Crystal & Symmetry & Case & Method & Remark & Result \\
\hline
tetragonal InAlPAs & P-4m2 & substitutional cadmium on the aluminum site, 6.25% Cd & r²SCAN & - & lattice constant a 4.088 Å; lattice constant c 11.65 Å; mean distance from the doped site to its 4 nearest neighbours 2.585 Å; change in volume per atom 0.649 % \\
Heusler FeCo2Ge & Fm-3m & Cr substituting for Co, 1 in 16 & r²SCAN & doubtful & lattice constant a 5.711 Å; mean distance from the doped site to its 8 nearest neighbours 2.485 Å; change in volume per atom 0.397 % \\
Ni2As & Fm-3m & Ga substituting for As, 6.25% Ga & r²SCAN & - & lattice constant a 5.419 Å; mean distance from the doped site to its 8 nearest neighbours 2.376 Å; change in volume per atom -0.089 % \\
monoclinic InGa$_{2}$AlAs$_{4}$ & C2/m & - & GGA-PBEsol & - & lattice constant a 14.36 Å; lattice constant b 3.768 Å; lattice constant c 6.529 Å \\